r2SCAN+SOC predicts that neutral antisite Y on the Sn sublattice (Y_{Sn}) (site 2 of 2) in Y8InSn5 (I-4) (supercell of 28 atoms) has a mean density of states in a window of roughly ±0.4 eV centred on EF of 0.651 states/eV per atom.

DFT-PBEsol predicts that LaLiIn5 (P4/mmm) has a mean density of states in a window of roughly ±0.4 eV centred on EF of 0.434 states/eV per atom.

MS0 gives a neutral N vacancy (site 6 of 6) in HfZr4TiN6 (P3m1) (36-atom cell) a mean density of states in a window of roughly ±0.4 eV centred on EF of 0.344 states/eV per atom.

TM gives Au replacing Rh (Au_{Rh}) (8-fold site) in Rh3NiZn4 (P4/mmm) (1 out of 12) (remark: doubtful) a mean density of states in a window of roughly ±0.4 eV centred on EF of 0.523 states/eV per atom.

r2SCAN+rVV10 gives Co replacing Pd (Co_{Pd}) in SrPdP (P2_13) (1 out of 8) a mean density of states in a window of roughly ±0.4 eV centred on EF of 0.388 states/eV per atom.

OFR2 gives Be replacing Ni (Be_{Ni}) in B20 nickel monosilicide (P2_13) (1 out of 16) a mean density of states in a window of roughly ±0.4 eV centred on EF of 0.387 states/eV per atom.

optB88-vdW predicts that W replacing Zr (W_{Zr}) (site 1 of 2) in ZrCo3B2 (R-3m) (1 out of 6) has a mean density of states in a window of roughly ±0.4 eV centred on EF of 0.517 states/eV per atom.

DFT-r2SCAN predicts that Pt replacing Si (Pt_{Si}) in Mn5Si3-type Y5Si3 (1 out of 12) has a mean density of states in a window of roughly ±0.4 eV centred on EF of 0.627 states/eV per atom.

DFT-PBEsol predicts that KTiS2 (R-3m) has a mean density of states in a window of roughly ±0.4 eV centred on EF of 0.576 states/eV per atom.

HISS gives Sc6Al2N (Fm-3m) a mean density of states in a window of roughly ±0.4 eV centred on EF of 0.688 states/eV per atom.

TM predicts that a neutral Y interstitial (Y_{i}) in La6YS8 (I4/mmm) (supercell of 30 atoms) has a mean density of states in a window of roughly ±0.4 eV centred on EF of 0.498 states/eV per atom.

DFT (LDA) gives Ba2ZnAl2 (C2/m) a mean density of states in a window of roughly ±0.4 eV centred on EF of 0.777 states/eV per atom.

DFT-PBEsol predicts that a neutral Ta vacancy (site 2 of 2) in Ta2Nb4C3 (Cm) (27-atom cell) has a mean density of states in a window of roughly ±0.4 eV centred on EF of 0.522 states/eV per atom.

DFT-r2SCAN predicts that Pb replacing Al (Pb_{Al}) in cubic titanium trialuminide (1 out of 24) has a mean density of states in a window of roughly ±0.4 eV centred on EF of 0.542 states/eV per atom.

DFT-PBEsol gives VHfTaC3 (P3m1) a mean density of states in a window of roughly ±0.4 eV centred on EF of 0.320 states/eV per atom.

DFT-HSE06 predicts that neutral antisite Rh on the Sn sublattice (Rh_{Sn}) in Rh2PtSn (P4/mmm) (supercell of 32 atoms) has a mean density of states in a window of roughly ±0.4 eV centred on EF of 0.576 states/eV per atom.